an intermediate of the gas-phase ligand exchange Al(CH3CH(CH3)O)(CH3)2 + Zn(C2H5)2 → Al(C2H5)(CH3)2 + Zn(CH3CH(CH3)O)(C2H5), singlet, with both the old and the new bonds; PW6B95-D3(BJ)//ωB97X-D3(BJ) (remark: not checked against measurements); enthalpy relative to the separated reactants at 298 K -85.3 kJ mol⁻¹
reactant complex of the gas-phase ligand exchange Cu(iPr-amd) + AlH(CH3)2 → CuH + Al(iPr-amd)(CH3)2, singlet; iPr-amd: N,N'-diisopropylacetamidinate; r2SCAN-D4//ωB97X-D3(BJ) (remark: not checked against measurements); enthalpy relative to the separated reactants at 298 K -259.1 kJ mol⁻¹
reactant complex for gas-phase abstraction from MoO2Br2 by SiCl3 to give MoO2Br and SiBrCl3, 2S+1 = 2; ωB97M-V//ωB97X-D3(BJ) (remark: not checked against measurements); enthalpy relative to the separated reactants at 298 K -19.9 kJ mol⁻¹
the reactant complex of the gas-phase oxidative addition Ru(CO)4 + HI → RuHI(CO)4, singlet; PW6B95-D3(BJ)//ωB97X-D3(BJ) (remark: not checked against measurements); enthalpy relative to the separated reactants at 298 K -44.0 kJ mol⁻¹
the reactant complex of the gas-phase oxidative addition MoCp(CO)(NO) + H2O → MoHCp(OH)(CO)(NO), singlet; PW6B95-D3(BJ)//ωB97X-D3(BJ) (ωB97X-V for some structures) (remark: not checked against measurements); enthalpy relative to the separated reactants at 298 K -88.4 kJ mol⁻¹
intermediate in the gas-phase ligand metathesis AlCl3 + AlI3 → AlCl2I + AlClI2, singlet, with both the reactant and the product bonds; ωB97M-V//ωB97X-D3(BJ) (remark: not checked against measurements); enthalpy relative to the separated reactants at 298 K -112.8 kJ mol⁻¹
gas-phase encounter complex of MoOCl4 and SiH(OSiH3)3 leading to MoH(O)Cl3 and SiCl(OSiH3)3, singlet; second reactant: a molecular model of a hydride; surface modeled: silica; ωB97M-V//ωB97X-D3(BJ) (remark: not checked against measurements); enthalpy relative to the separated reactants at 298 K -46.2 kJ mol⁻¹
complex between the products Si(OH)(OSiH3)3 and CH3CH2OCH3 of the gas-phase reaction of CH3CH2OH with Si(OCH3)(OSiH3)3, singlet; second reactant: a molecular model of a methoxy group; surface modeled: silica; r2SCAN-D4//ωB97X-D3(BJ) (remark: not checked against measurements); enthalpy relative to the separated reactants at 298 K -55.6 kJ mol⁻¹
the reactant complex of the gas-phase abstraction Al(CH3)2Cl + SiH3 → Al(CH3)2 + SiH3Cl, doublet; PBE0-D3(BJ)//ωB97X-D3(BJ) (remark: not checked against measurements); enthalpy relative to the separated reactants at 298 K -37.5 kJ mol⁻¹
product complex of the gas-phase reaction Si(CH3)2(N(CH3)2)2 + Si(O)(OSiH3)3 → Si(CH2)(CH3)(N(CH3)2)2 + Si(OH)(OSiH3)3, doublet; second reactant: a molecular model of a non-bridging oxygen, which is an Si-O radical; surface modeled: silica; PBE0-D3(BJ)//ωB97X-D3(BJ) (remark: not checked against measurements); enthalpy relative to the separated reactants at 298 K -138.4 kJ mol⁻¹
pre-reaction complex of the gas-phase ligand exchange MoO2Cl2 + AlH(CH3)2 → MoH(O)2Cl + Al(CH3)2Cl, calculated as a singlet; PBE0-D3(BJ)//ωB97X-D3(BJ) (remark: not checked against measurements); enthalpy relative to the separated reactants at 298 K -83.9 kJ mol⁻¹
complex of SiH4 with atomic oxygen that precedes the gas-phase abstraction yielding SiH3 and OH, triplet state; PBE0-D3(BJ)//ωB97X-D3(BJ) (remark: not checked against measurements); enthalpy relative to the separated reactants at 298 K -2.1 kJ mol⁻¹